Simulation summary

BaMgGeH (P4/nmm) was studied in r2SCAN+rVV10, from the optical spectrum, where its free-carrier plasma energy equals 3.12 eV. Within r2SCAN, from the optical spectrum, CaRhPdGe2 (I-4m2) is found to have a free-carrier plasma energy of 4.27 eV. Within r2SCAN, from the optical spectrum, ThRu2Si2 (I4/mmm) is found to have a free-carrier plasma energy of 4.48 eV. Within r2SCAN+rVV10, from the optical spectrum, NaBa2O (Cmme) is found to have a free-carrier plasma energy of 2.41 eV. LuRh2In (Fm-3m) was studied in r2SCAN+rVV10, from the optical spectrum, where its free-carrier plasma energy equals 3.28 eV. CaPd2In (Fm-3m) was studied in r2SCAN, from the optical spectrum, where its free-carrier plasma energy equals 6.93 eV. Within r2SCAN, from the optical spectrum, Na2CaRhSi (P4/nmm) is found to have a free-carrier plasma energy of 3.50 eV. Within r2SCAN+rVV10, from the optical spectrum, Y3H2S3 (I4/mmm) is found to have a free-carrier plasma energy of 3.02 eV.